DFT results

| formula | symmetry | system | functional | result | lab value |
|---|---|---|---|---|---|
| KLiS | #129 | - | r²SCAN | theoretical density 2.01 g/cm^3; energy relative to competing phases -41 meV/atom; E_coh per atom 3.22 eV atom⁻¹ | - |
| KNaO | P4/nmm | - | r²SCAN | theoretical density 2.67 g/cm^3; energy relative to competing phases 2 meV/atom; E_coh per atom 2.85 eV atom⁻¹ | - |
| YZn2 | #74 | - | GGA-PBEsol | theoretical density 6.36 g/cm^3; total density of states (TDOS) at E_F 0.64 per eV per atom | - |
| DyTi2Ga4 | #139 | - | r²SCAN | theoretical density 7.22 g/cm^3; energy relative to competing phases 19 meV/atom; total density of states (TDOS) at E_F 0.43 per eV per atom | - |
| Ba3Mg4Si4 | I4/mmm | - | GGA-PBE | theoretical density 3.56 g/cm^3; energy relative to competing phases 3 meV/atom; E_coh per atom 3.09 eV atom⁻¹; total density of states (TDOS) at E_F 0.13 per eV per atom | - |
| Ca2Ir2Ge | Immm | - | r²SCAN | theoretical density 8.75 g/cm^3; energy relative to competing phases 73 meV/atom; E_coh per atom 5.10 eV atom⁻¹; total density of states (TDOS) at E_F 0.53 per eV per atom | - |
| NH4K3I4 | I-43m | - | r²SCAN+rVV10 | theoretical density 3.47 g/cm^3; energy relative to competing phases 20 meV/atom; E_coh per atom 2.97 eV atom⁻¹ | - |
| Ca5Sb3F | #193 | - | r²SCAN | theoretical density 3.87 g/cm^3; E_coh per atom 3.84 eV atom⁻¹ | - |
| Nb2CSe2 | #166 | - | r²SCAN+rVV10 | theoretical density 6.86 g/cm^3; E_coh per atom 6.22 eV atom⁻¹; total density of states (TDOS) at E_F 0.149 per eV per atom | - |
| ThSiSe | Imm2 | - | HSE06 | theoretical density 8.00 g/cm^3 | ThSiSe (tetragonal, P4/nmm): density 7.99 g/cm³ (X-ray density) |
| BaRh2 | Fd-3m | - | r²SCAN | theoretical density 9.35 g/cm^3; total density of states (TDOS) at E_F 0.795 per eV per atom | - |
| HfTiGa3Sb | #63 | - | r²SCAN | theoretical density 8.53 g/cm^3; E_coh per atom 4.16 eV atom⁻¹; total density of states (TDOS) at E_F 0.354 per eV per atom | - |
| CaLuAg2 | Fm-3m | - | r²SCAN | theoretical density 7.72 g/cm^3; energy relative to competing phases 60 meV/atom; E_coh per atom 3.29 eV atom⁻¹; total density of states (TDOS) at E_F 0.68 per eV per atom | - |
| La2Ru | #58 | - | GGA-PBE | theoretical density 6.52 g/cm^3; energy relative to competing phases 8 meV/atom; E_coh per atom 5.31 eV atom⁻¹; total density of states (TDOS) at E_F 0.40 per eV per atom | - |
| NaZn25S25Cl | #146 | - | r²SCAN | theoretical density 4.01 g/cm^3; energy relative to competing phases 34 meV/atom; E_coh per atom 3.16 eV atom⁻¹ | - |
| La2Sb | #139 | - | GGA-PBE | theoretical density 6.72 g/cm^3; energy relative to competing phases -9 meV/atom; E_coh per atom 4.63 eV atom⁻¹; total density of states (TDOS) at E_F 1.47 per eV per atom | density 6.87 g/cm³ (298 K, X-ray density) |
| NiCuSn2 | #164 | - | r²SCAN | theoretical density 8.43 g/cm^3; E_coh per atom 3.88 eV atom⁻¹; total density of states (TDOS) at E_F 0.37 per eV per atom | - |
| Y5CuPb3 | #193 | - | GGA-PBE | theoretical density 7.62 g/cm^3; energy relative to competing phases 2 meV/atom; E_coh per atom 4.24 eV atom⁻¹; total density of states (TDOS) at E_F 0.81 per eV per atom | - |
| RbPd2P2 | #65 | - | r²SCAN | theoretical density 5.24 g/cm^3; E_coh per atom 3.64 eV atom⁻¹; total density of states (TDOS) at E_F 0.362 per eV per atom | - |
| PbZn4Cl12 | #149 | - | rev-vdW-DF2 | theoretical density 3.76 g/cm^3; energy relative to competing phases 59 meV/atom | - |
| TlSi3As3 | #55 | - | r²SCAN+rVV10 | theoretical density 4.97 g/cm^3; energy relative to competing phases -3 meV/atom; E_coh per atom 3.81 eV atom⁻¹ | - |
| Zr6Au2O | #139 | - | GGA-PBE | theoretical density 9.09 g/cm^3; energy relative to competing phases -10 meV/atom; E_coh per atom 6.05 eV atom⁻¹; total density of states (TDOS) at E_F 0.67 per eV per atom | - |
| Sr2Pt2Cd | #71 | - | r²SCAN | theoretical density 9.03 g/cm^3; energy relative to competing phases 1 meV/atom; E_coh per atom 4.01 eV atom⁻¹; total density of states (TDOS) at E_F 0.45 per eV per atom | - |
| magnesium metasilicate (MgSiO3) | #20 | - | r²SCAN | theoretical density 2.58 g/cm^3; energy relative to competing phases 109 meV/atom; E_coh per atom 5.94 eV atom⁻¹ | MgSiO3 (orthoenstatite, Pbca): density 3.209 g/cm³ |
| RbBaPt4 | #216 | - | GGA-PBE | theoretical density 13.02 g/cm^3; energy relative to competing phases 3 meV/atom; E_coh per atom 4.59 eV atom⁻¹; total density of states (TDOS) at E_F 0.32 per eV per atom | - |
| PrPt3B | #99 | - | r²SCAN | theoretical density 14.78 g/cm^3; energy relative to competing phases -35 meV/atom; total density of states (TDOS) at E_F 0.12 per eV per atom | - |
| K2PtF6 | P42/m | - | r²SCAN+rVV10 | theoretical density 4.20 g/cm^3; E_coh per atom 3.83 eV atom⁻¹ | - |
| Cs2CF6 | #81 | - | r²SCAN | theoretical density 3.36 g/cm^3; energy relative to competing phases 34 meV/atom; E_coh per atom 3.93 eV atom⁻¹ | - |
| NePt3O4 | #223 | ISPIN = 1 | r²SCAN+rVV10 | theoretical density 12.49 g/cm^3; E_coh per atom 4.16 eV atom⁻¹; total density of states (TDOS) at E_F 0.537 per eV per atom | - |
| linzhiite (iron disilicide) | - | - | r²SCAN | theoretical density 5.06 g/cm^3; energy relative to competing phases 71 meV/atom; E_coh per atom 4.88 eV atom⁻¹; total density of states (TDOS) at E_F 0.30 per eV per atom | density 4.74 g/cm³ (tetragonal, 298 K) |
| wolframite-type zinc tungstate | - | - | r²SCAN | theoretical density 7.91 g/cm^3; energy relative to competing phases -54 meV/atom; E_coh per atom 5.61 eV atom⁻¹ | density 7.87 g/cm³ |
| layered LiRhO2 | R-3m | - | r²SCAN+rVV10 | theoretical density 6.35 g/cm^3; energy relative to competing phases -15 meV/atom; E_coh per atom 4.74 eV atom⁻¹ | - |